First-principles data

compound & symmetry & system & theory & remark & result \\
\hline
Ag substituting for Sc at the Σ5 (210)[001] symmetric tilt grain boundary in L1_2-Al3Sc & - & 1 solute atom per 1.12 nm² & PBEsol & not checked against measurements & Rice-Wang embrittlement energy per solute atom, signed negative for embrittlers and positive for cohesion enhancers, solute at its lowest-energy site on either fracture surface -0.30 eV \\
L21 Cu2ScAl & - & r2SCAN-optimized geometry & HSE06 & - & ρ₀λ figure of merit in the constant-mean-free-path approximation 13.4 ×10⁻¹⁶ Ω m² \\
gaseous SnHF2⁻ & - & singlet, anion of: difluorohydridotin & ωB97X-D3(BJ) & - & zero-point energy 0.239 eV \\
CH4 on the Al/Co-terminated (110) surface of CoAl & - & - & detailed balance with unit sticking on r2SCAN+rVV10//rev-vdW-DF2 & the same calculation in rev-vdW-DF2 missed its lab check on binding energies; the slab's lower magnetic state isn't used & log10(k_des/s⁻¹) at 200 °C 11.5; log10(k_des/s⁻¹) at 300 °C 11.5; log10(k_des/s⁻¹) at 400 °C 11.5 \\
Al7BN8 & No. 8 & titanium atom occupying a boron lattice site, atomically ordered alloy & G₀W₀@r2SCAN + r2SCAN relaxation energies & less sure for a partly filled d or f shell; the host's gap may be too narrow; not converged with the cell's size; not checked against measurements & (+/0) defect level above the top of the valence band 3.59 eV \\
gas-phase reaction SiCl3(CH2CH2CH3) + Si(O)(OSiH3)3 → SiCl3(CHCH2CH3) + Si(OH)(OSiH3)3 & - & second reactant: a molecular model of a non-bridging oxygen, which is an Si-O radical; surface modeled: silica & transition-state theory with Eckart tunneling on PBE0-D3(BJ)//ωB97X-D3(BJ) & not checked against measurements; overstated, as the saddle lies below the reactants & log10 of the high-pressure-limit rate constant (cm³ molecule⁻¹ s⁻¹) at 100 °C -13.1; log10 of the high-pressure-limit rate constant (cm³ molecule⁻¹ s⁻¹) at 200 °C -14.0; log10 of the high-pressure-limit rate constant (cm³ molecule⁻¹ s⁻¹) at 300 °C -14.6; log10 of the high-pressure-limit rate constant (cm³ molecule⁻¹ s⁻¹) at 400 °C -14.9 \\
chlorine substituting for oxygen in amorphous gallium zinc oxide with Ga:Zn = 2:1 & - & O site, originally CN = 3 with r(O–Ga) = 1.84, 1.88 Å and r(O–Zn) = 1.96 Å, E_C − E_F = 0, w.r.t. ½Cl2 and ½O2 & HISS & a learned potential made the glass; not checked against measurements; one site in one model & formation energy of the defect in the +1 charge state 2.85 eV \\
gaseous IrH2F & - & name: fluorodihydridoiridium & ωB97M-V//ωB97X-D3(BJ) & - & positive-ion energy change on relaxing from the neutral's geometry -0.25 eV; anion relaxation energy (E_relaxed − E_neutral geometry) -1.14 eV \\